[DFT-r2SCAN] rhombohedral NaHF2 (No. 166): bulk modulus = 38 GPa